First-principles data

HSE03 gives the (110) surface of Hf2Zr2NbN5 (space group I4mm) (4.5 Å film) (remark: doubtful: it includes the strain energy of another functional's geometry) a surface energy of 1.5 J/m².

MS2 predicts that the (010) surface plane of Cd₂HgSeTe₂ (space group Cm) (film 9.0 angstroms in thickness) (remark: doubtful: it includes the strain energy of another functional's geometry) has a surface energy of 0.2 J/m².

PET-OMat-S (machine-learned potential) gives the (010) surface of Ba2In (space group Pnma) (11.7 Å film) a surface energy of 0.3 J/m².

r²SCAN predicts that the (100) surface of NbAsO5 (space group P4/n) (13.2 Å film) has a surface energy of 1.1 J/m².

PBEsol gives the (100) surface plane of AgAl (space group P4/mmm) (film 7.1 angstroms in thickness) a surface energy of 1.1 J/m².

PET-OMAD-S (machine-learned potential) gives the (100) surface plane of MgAg₂TiS₄ (space group I-4) (film 14.1 angstroms in thickness) a surface energy of 0.5 J/m².

MS-B86bl gives the (10-10) surface of TiPdAl (space group P63/mmc) (15.4 Å film) (remark: doubtful: it includes the strain energy of another functional's geometry) a surface energy of 2.0 J/m².

PBEsol predicts that the (010) surface plane of Sn₆S₂SeTe₃ (space group C2/m) (film 19.3 angstroms in thickness) has a surface energy of 0.4 J/m².

PET-OMAD-S (machine-learned potential) predicts that the (001) surface plane of TiCuB (space group Cmcm) (film 6.0 angstroms in thickness) has a surface energy of 2.9 J/m².

PBEsol gives the (001) surface of Pd2Al (space group I4/mmm) (14.8 Å film) a surface energy of 1.6 J/m².

HSE06 predicts that the (010) surface plane of Ga₂Ge₂O₇ (space group C2/m) (film 4.3 angstroms in thickness) has a surface energy of 1.2 J/m².

PBEsol gives the (11-20) surface plane of SrNiAl₂ (space group R-3m) (film 10.4 angstroms in thickness) a surface energy of 1.2 J/m².

LDA gives the (11-20) surface plane of MgPbSnSe₃ (space group P3m1) (film 4.1 angstroms in thickness) (remark: doubtful: it includes the strain energy of another functional's geometry) a surface energy of 0.4 J/m².

PBEsol gives the (010) surface plane of Sr₄O₃F₂ (space group C2/m) (film 3.6 angstroms in thickness) a surface energy of 0.8 J/m².

PBEsol predicts that the (110) surface plane of PtPd₃P (space group C2/m) (film 10.6 angstroms in thickness) has a surface energy of 1.9 J/m².

SCAN predicts that the (100) surface plane of CsNaHgTe₂ (space group I-4m2) (film 11.9 angstroms in thickness) (remark: doubtful: it includes the strain energy of another functional's geometry) has a surface energy of 0.3 J/m².